Simulation summary

Task: estimate the ωB97X-D3(BJ) result for gaseous Mo(EtCp)(CO)2(NO)⁻ (doublet, anion of: dicarbonyl(ethylcyclopentadienyl)(nitrosyl)molybdenum).
Answer: zero-point energy 4.476 eV

Task: estimate the transition-state theory with Eckart tunneling on CCSD(T)//ωB97X-D3(BJ) result for the gas-phase protolysis SiH(CH3)3 + HCOOH → SiH(CH3)2(OCHO) + CH4 (remark: the same calculation in ωB97M-V missed its lab check on rates).
Answer: log10 of the rate constant in cm³ molecule⁻¹ s⁻¹ (100 °C, high-pressure limit) -38.0, log10 of the rate constant in cm³ molecule⁻¹ s⁻¹ (200 °C, high-pressure limit) -33.2, log10 of the rate constant in cm³ molecule⁻¹ s⁻¹ (300 °C, high-pressure limit) -30.0 and log10 of the rate constant in cm³ molecule⁻¹ s⁻¹ (400 °C, high-pressure limit) -27.7

Task: estimate the LAK on r2SCAN geometries result for an O atom (bonded to 1 In and 2 Ga; 2.84 Å from the defect) at interstitial H (charge -1; as a hydroxyl; nearest metals Ga at 2.4 Å, In at 2.7 Å, In at 2.7 Å, In at 2.8 Å and In at 2.8 Å) in amorphous In-Ga-Zn-O (In:Ga:Zn = 2:1:1) (remark: such values missed their lab check; a learned potential made the glass; metals trap two of the electrons, and in HSE06 such forms are almost never as stable as charge +1).
Answer: quadrupole coupling C_Q of ¹⁷O 3.14 MHz

Task: estimate the RPBE + harmonic transition-state theory on rescaled r2SCAN geometries and vibrations result for N hopping between interstitial positions in trinickel silicide (Ni3Si) (Pm-3m) (N2 pressure of 1 bar, dilute limit assumed, compound phases excluded) (remark: not checked against measurements; reaching this path from the most stable site may cost more).
Answer: log10 of the permeability in atoms/(m s) (100 °C) -26.3, log10 of the permeability in atoms/(m s) (400 °C) -6.5 and log10 of the permeability in atoms/(m s) (800 °C) 2.7

Task: estimate the a mean-field microkinetic model on r2SCAN+rVV10//rev-vdW-DF2 (worse than guessing on published processes) result for thermal atomic layer deposition of TaSi2 on the silicon-terminated (10-12) surface of TaSi2 from Ta(N(CH3)2)5 followed by SiH2I2 (doses: 10 Pa for 2 s then 100 Pa for 10 s, with 5 s purges) (remark: this model missed its lab check; the model has no sink for the precursor's carbon, so any that stays limits growth; saturation is unsure, as dense layers rebuild the surface; no growth of TaSi2, with solid Si3N4 favoured; that may be false, as this functional puts deposition too far uphill).
Answer: net Si growth per cycle (100 °C) 0.00 atoms/nm², net Ta growth per cycle (100 °C) 0.00 atoms/nm², net Si growth per cycle (200 °C) 0.00 atoms/nm² and net Ta growth per cycle (200 °C) 0.00 atoms/nm²

Q: What does r2SCAN + Landauer transport give for N at the (11-23)[1-100] symmetric tilt grain boundary in hcp Ru (interstitial solute, 1.21×10¹⁴ atoms/cm²) (remark: this method missed its lab check on pure metals' clean boundaries; may not be converged)?
A: The specific resistance added to the clean boundary's is -0.047 fΩ m², the specific resistance is 0.603 fΩ m², the mean electron reflection probability is 51.2 % and the Landauer conductance per area is 0.8500 ×10¹⁵ S/m².

Q: What does HSE06 on r2SCAN+rVV10 geometries give for wurtzite ZnO with 50% Mg on the cation sublattice ((0001) film, +3% biaxial strain, Zn24Mg24O48 SQS cell, homogeneous polarization switching via the h-BN-like structure)?
A: The calculated band gap (at the transition state) is 3.8 eV.

Task: estimate the PBE0-D3(BJ)//ωB97X-D3(BJ) result for the gas-phase dissociative ionization e⁻ + PhOMe → C7H7O (SMILES [CH2]Oc1ccccc1) + H⁺ + 2 e⁻ (parent molecule: anisole).
Answer: thermochemical threshold energy at 0 K 17.61 eV

Q: What does DD-PBE0 give for oxygen vacancy in amorphous In–Ga–O (In:Ga = 3:1) (electron chemical potential at the CBM, ½O2 as the reservoir) (remark: a learned potential made the glass; not checked against measurements)?
A: The standard deviation over samples of the lowest formation energy plus long-range migration barrier (charge +2) is 0.24 eV.

Task: estimate the HSE06 (relaxed in HSE06) result for N on O's site in amorphous InGaZnO4 of low density (4.75 g/cm³) (at an O site originally bonded to Ga at 1.80 Å, Zn at 1.91 Å, Zn at 2.10 Å) (remark: a learned potential made the glass; not checked against measurements, and a related check on crystals missed; the RPA puts such levels lower in energy; one site in one model).
Answer: transition level below conduction band (+1/-1) 1.01 eV

Task: estimate the PBEsol (partly with r2SCAN force constants) + T-matrix result for Si on Sb's site in AlSb (F-43m) (charge -1) (remark: not checked against measurements; the defect's scattering is probably a little low; a weak resonance can come from the cell's size).
Answer: resonant phonon-scattering frequency 2.8 THz

Q: What does r2SCAN+rVV10 give for the reaction Ge2H6(g) + H* → GeH3* + GeH4(g) (exchange with a surface group; the molecule's Ge atom gives one of its own H atoms to the leaving group, and takes the surface's) at a surface Si atom on H-covered Si(001)-2×1, strained by −1.5% in its plane (2.29 nm² cell)?
A: The zero-point correction to the activation barrier (from the adsorbed state) is -0.09 eV, the zero-point correction to the transition-state energy (relative to the separated reactants) is -0.05 eV, the zero-point correction to the adsorption energy before reaction is 0.03 eV and the zero-point correction to the reaction energy (from the separated reactants to the separated products) is -0.02 eV.

Task: estimate the r2SCAN meta-GGA result for an O atom (bonded to 4 In; 3.00 Å from the defect) at interstitial H (charge -1; as H on metal; nearest metals In at 1.7 Å, In at 2.0 Å, In at 3.0 Å, In at 3.1 Å and In at 3.1 Å) in amorphous In2O3 (remark: such values missed their lab check; a learned potential made the glass; usually not the lowest form at this charge; includes a lasting rearrangement of the glass).
Answer: quadrupole coupling C_Q of ¹⁷O -4.09 MHz and field-gradient asymmetry η 0.69

Task: estimate the PBE0-D3(BJ)/SMD//B3LYP-D4 result for the aqueous H2O2 etch step on an oxidized Ti nitride surface (cluster Ti(OH)3-NH2, Ti-N bond broken, O-O bond kept) (3 extra explicit H2O, [etchant] = 1 M, incoming ligand coordinates to the metal first) (remark: this method missed its lab check; the change with temperature is unreliable; the metal has fewer neighbors than in many solids, so may react far more easily than its film; the metal may hold too few waters; ωB97M-V's barriers on metals are below measured ones).
Answer: log10 of the Eyring rate per bond in s⁻¹ (80 °C, 1 mol/L of etchant) 5.8

Q: What does optB88-vdW//r2SCAN+rVV10 give for the reaction Hf(NMe2)4 → Hf(NMe2)3* + NMe2* (Hf(NMe2)4 = tetrakis(dimethylamido)hafnium) at a full inhibitor layer of bis(dimethylamino)dimethylsilane (bound by SiMe2(NMe2)2 → SiC6H17N2* + ½ H2; 0.7 per nm²) on bare Co(0001) (1.47 nm² cell) (remark: not checked against measurements; an unconfirmed saddle; the inhibitors move aside, over an unknown barrier)?
A: The transition-state energy (relative to the separated reactants) is -1.44 eV and the activation barrier (from the adsorbed state) is 0.47 eV.

Task: estimate the rev-vdW-DF2//r2SCAN+rVV10 result for the reaction Zn* + CH3COOH(g) → Zn(CH3COO)* + H* (on O) at a top Zn atom (originally bonded to 3 O) on bare wurtzite ZnO(10-10) (1.34 nm² cell) (remark: not checked against measurements).
Answer: reaction energy of the ligand's uptake -2.08 eV

Q: What does DFT (PBEsol) give for the Sn solute atom at the (111) surface of copper (Cu) (Fm-3m) (vicinal (332) face without reconstruction, 11.7 Å terraces separated by close-packed B ledges (triangular microfacets), one Sn solute per 7.6 Å of ledge, incorporated in place of an edge Cu atom) (remark: converged only to about 0.04 eV)?
A: The change in the work function from the clean surface's is 0.01 eV.

Q: What does r2SCAN+rVV10 give for a free-standing (101) film of 6 cation layers cut from rutile (P42/mnm) SnO2 (with 1 HF taken up on each face per 27 Å² cell) (remark: not checked against measurements)?
A: The spacing between cation layers 1 and 2 (counted from the surface, mean of both faces) is 2.631 Å, the spacing between cation layers 2 and 3 (counted from the surface, mean of both faces) is 2.660 Å and the spacing between cation layers 3 and 4 (counted from the surface, mean of both faces) is 2.649 Å.

Q: What does transition-state theory on r2SCAN+rVV10 give for the etch step (*O)3Si(OCH3) + HCl(g) → (*O)2SiCl(OCH3) + *OH (HCl breaking the Si-O back bond) on α-cristobalite SiO2 cut along the (101) plane and hydroxylated to 4.9 Q³ Si–OH groups per nm² (in-plane cell area of 1.63 nm²) (remark: this method missed its lab check on barriers)?
A: The log10 of the rate of crossing the barrier in s⁻¹ (from the gas at 1 Torr, per free site, 25 °C) is -19.0, the log10 of the rate of crossing the barrier in s⁻¹ (from the gas at 1 Torr, per free site, 250 °C) is -9.8, the log10 of the rate of crossing the barrier in s⁻¹ (from the gas at 1 Torr, per free site, 600 °C) is -4.9, the log10 of the rate constant of crossing the barrier in s⁻¹ (from the adsorbed state, 25 °C) is -16.8, the log10 of the rate constant of crossing the barrier in s⁻¹ (from the adsorbed state, 250 °C) is -4.2 and the log10 of the rate constant of crossing the barrier in s⁻¹ (from the adsorbed state, 600 °C) is 2.5.

Q: What does r2SCAN with half a core hole give for an O atom (of a hydroxyl; neighbours In at 2.21 Å (which has 6 O), In at 2.21 Å (5 O), In at 2.21 Å (6 O); H at 0.999 Å; 1.0 Å from the defect) at interstitial H (charge +1; as a hydroxyl; nearest metals Ga at 2.4 Å, In at 2.6 Å, In at 2.6 Å, Zn at 2.7 Å and In at 2.8 Å) in amorphous In-Ga-Zn-O (In:Ga:Zn = 3:1:2) (convolved with a 1 eV broadening function, energies calibrated on the observed peak of ZnO) (remark: such values missed their lab check; a learned potential made the glass)?
A: The onset of the O K-edge absorption (where the cross-section reaches 0.25 Mb) is 533.09 eV, the centroid of the O K-edge absorption (over 528 to 548 eV) is 540.17 eV, the peak energy of the O K-edge absorption (1st of 2 peaks) is 535.0 eV and the peak energy of the O K-edge absorption (2nd of 2 peaks) is 540.8 eV.

Q: What does r2SCAN meta-GGA give for a water interstitial (H2O or 2 OH) in amorphous In-Ga-Zn oxide of atomic ratio In:Ga:Zn = 2:3:1 (charge 0, as two hydroxyls, with O bonded to Ga at 1.93 Å, In at 2.21 Å, and O bonded to Zn at 2.04 Å, In at 2.19 Å) (remark: a learned potential made the glass)?
A: The highest harmonic wavenumber of the defect's atoms, with the host held is 3771 cm-1 and the mean Bader charge of that O is -1.25 e.

Task: estimate the PBEsol on rescaled r2SCAN geometries result for a free-standing 1.9 nm thick (110) film of RuAl (Pm-3m) (9 atomic layers, with 7.9 N atoms/nm² adsorbed in an ordered layer on the top face).
Answer: density of states at the Fermi level (per atom of the conductor) 0.897 states/(eV atom)

Task: estimate the ωB97M-V//PBE0-D3(BJ) result for the gas-phase reaction Al(CH3O)I2 → AlHI2 + HCHO (remark: this method missed its lab check on main-group barriers; the saddle lies below the separated products).
Answer: activation enthalpy at 298 K (one step) 182.0 kJ/mol

Q: What does r2SCAN with HSE06 band edges give for a substitutional As impurity at the O site in zirconium orthosilicate (ZrSiO4) (I4_1/amd) (remark: an unsure finite-size correction; the host's gap may be too narrow; this method missed its lab check)?
A: The transition level above valence band (+5/+3) is 2.40 eV, the transition level below conduction band (+5/+3) is 4.05 eV, the transition level above valence band (+3/+1) is 2.73 eV and the transition level below conduction band (+3/+1) is 3.72 eV.